According to SevenNet-0 (machine-learned potential), Ba₂SrAl₂AsP₃ (Cm) has a bulk modulus of 36 GPa. At the GGA-PBEsol level, Ba₂HfTaO₆ (P4/mmm) shows a bulk modulus of 181 GPa. According to PET-OMAD-S (machine-learned potential), ordered Mg₀.₅Zn₀.₅In₂O₄ (F4̄3m) has a bulk modulus of 140 GPa. According to HSE, TaNiP (P6₃/mmc) has a bulk modulus of 249 GPa. According to GGA-PBEsol, FePb₂ (P4₂/mnm) (remark: not the ground state) has a bulk modulus of 34 GPa. At the GGA-PBEsol level, NaCaBN₂ (I4̄m2) shows a bulk modulus of 58 GPa. According to HSE, Hf₂Mn (I4/mmm) has a bulk modulus of 129 GPa. At the PET-OMat-S (machine-learned potential) level, Hf6AuSn (Pm-3) shows a bulk modulus of 120 GPa. At the GGA-PBEsol level, MgRh₂CuB (P4/mmm) shows a bulk modulus of 176 GPa. At the GGA-PBEsol level, NaAgAl₂S₂Te₂ (C2) shows a bulk modulus of 37 GPa. According to GGA-PBEsol, HgTe (F-43m) (at 4 GPa) has a bulk modulus of 62 GPa. When HgTe (zincblende, F-43m) at ambient pressure is measured, the bulk modulus is 43 GPa. According to GGA-PBEsol, Sr2HfTe4 (Pbam) has a bulk modulus of 37 GPa. According to PET-OMAD-S (machine-learned potential), InB₅Sb₆ (P3m1) has a bulk modulus of 70 GPa. At the GGA-PBEsol level, Na₄CaSb₂ (R3̄m) shows a bulk modulus of 26 GPa. At the GGA-PBEsol level, TiAgSn (F4̄3m) (remark: not the ground state) shows a bulk modulus of 100 GPa. At the PET-OMat-S (machine-learned potential) level, MgAuZn (Imma) shows a bulk modulus of 87 GPa.